Rh5La2B4 [Fmmm] by DFT-r2SCAN → DOS at the Fermi level 0.34 per eV per atom
half-Heusler InLiGe by DFT-r2SCAN → DOS at the Fermi level 0.001 per eV per atom
Ba6Se3I2 [C2/m] by r²SCAN+rVV10 → DOS at the Fermi level 0.51 per eV per atom
NiCoZr2 [P-1] by DFT-r2SCAN → DOS at the Fermi level 0.70 per eV per atom
IrYSbO [P4/nmm] by DFT-r2SCAN → DOS at the Fermi level 0.31 per eV per atom
Bi4CrTi10Sb [I422] by DFT-r2SCAN → DOS at the Fermi level 0.79 per eV per atom
Sc2LaO4 [Cmcm] by DFT-r2SCAN → DOS at the Fermi level 0.20 per eV per atom
In8GaSn2 [Immm] by DFT-r2SCAN → DOS at the Fermi level 0.41 per eV per atom
Ce4N2Se3 [C2/c] by DFT-r2SCAN → DOS at the Fermi level 0.18 per eV per atom
ScCoPdSn [F-43m] by DFT-r2SCAN → DOS at the Fermi level 0.39 per eV per atom
ScZrPt2Zn2 [P-3m1] by DFT-r2SCAN → DOS at the Fermi level 0.51 per eV per atom
BaAsSe3 [Pna21] by r²SCAN+rVV10 → DOS at the Fermi level 0.23 per eV per atom
InIr4Sr2Sb3 [P-4m2] by DFT-r2SCAN → DOS at the Fermi level 0.48 per eV per atom
Ga6Ho [P4/nbm] by DFT-r2SCAN → DOS at the Fermi level 0.15 per eV per atom
AuEr [Cmcm] by DFT-r2SCAN → DOS at the Fermi level 0.65 per eV per atom
Ag7Al3 [Pm] by DFT-r2SCAN → DOS at the Fermi level 0.25 per eV per atom